DFT results

| compound | symmetry | theory | KLaCdF6–AgLaCdF6 mixing energy (P-6 endmembers as reference) [meV/atom] |
|---|---|---|---|
| KAgLa2Cd2F12 | P-6 | HSE06 | 0.726 |